First-principles data

Task: estimate the PBE+D3(BJ) result for a sheet of Nb3MoS8 (Cm) (2 layers).
Answer: mean distance to the nearest neighbour 2.438 Å, height between the outermost atoms 9.067 Å and mean spacing of the layers 5.913 Å

Task: estimate the GGA-PBE result for the (11-20) surface of Zr2CN (R-3m) (d_slab = 4.9 Å).
Answer: mean distance to the nearest neighbour 2.249 Å, distance between the film's outermost nuclei 3.308 Å and shortest distance between two atoms 2.230 Å

Q: What does GGA-PBE give for the (001) surface of AgP2 (silver diphosphide) (P2_1/c) (d_slab = 18.1 Å)?
A: The mean distance to the nearest neighbour is 2.290 Å, the distance between the film's outermost nuclei is 16.97 Å and the shortest distance between two atoms is 2.102 Å.

Q: What does GGA-PBE give for the (100) surface of Ta2O5 (Cmmm) (3.9 Å film)?
A: The mean distance to the nearest neighbour is 1.889 Å, the distance between the film's outermost nuclei is 2.246 Å and the shortest distance between two atoms is 1.821 Å.

Q: What does GGA-PBEsol give for the (11-20) surface of Ga2CS (R3m) (d_slab = 7.0 Å)?
A: The mean distance to the nearest neighbour is 2.055 Å, the distance between the film's outermost nuclei is 5.676 Å and the shortest distance between two atoms is 1.920 Å.

Q: What does LDA give for the (001) surface of scheelite-type lead tungsten oxide (d_slab = 5.8 Å)?
A: The mean distance to the nearest neighbour is 1.921 Å, the distance between the film's outermost nuclei is 4.231 Å and the shortest distance between two atoms is 1.764 Å.

Q: What does GGA-PBE give for the (100) surface of HfTiO4 (I-4m2) (3.9 Å film)?
A: The mean distance to the nearest neighbour is 1.904 Å, the distance between the film's outermost nuclei is 3.262 Å and the shortest distance between two atoms is 1.790 Å.

Q: What does GGA-PBE give for a thin film exposing the (0001) face of Pb (elemental lead) (approximately 12 Å thick, with Na on the outermost Pb sites)?
A: The mean distance to the nearest neighbour is 3.467 Å, the height between the outermost atoms is 8.442 Å and the distance from a replaced site to the nearest atom of the rest of the film is 3.497 Å.